* Mg₅Ni (P4/mmm), (110) facet, 4.4 Å film: DFT (PBEsol) surface energy 0.89 J/m²
* LiAuP2 (C2/m), (010) surface, 8.0 Å film: DFT (r2SCAN) surface energy 0.79 J/m²